At the r²SCAN+D4 level, triclinic ordered AlClI₁.₅Br₀.₅ in P1 (remark: doubtful: it includes the strain energy of another functional's geometry) shows an energy of mixing from AlClBr2 and AlClI2 in the P1 structure of 10.14 meV/atom.